Computed values

r²SCAN predicts that the (110) surface plane of intermetallic ScHfCuGa (F-43m, #216) (6.9 Å thick film) has a spin polarization near E_F of 24.23 %.
r²SCAN predicts that strontium lutetium bismuth oxide (Sr2LuBiO6) (P21/c, #14) has a unit-cell parameter a of 5.858 Å, a b of 5.949 Å and a cell length c of 10.18 Å.
MGGAC predicts that the (001) surface plane of La2IrRhB2N2 (P-4m2, #115) (22.5 Å thick film) has a DOS near E_F (about ±0.2 eV) of 0.217 states/eV per atom.
HSE06 gives intermetallic La6AlBi (P4/mmm, #123) a DOS near E_F (about ±0.4 eV) of 1.009 states/eV per atom.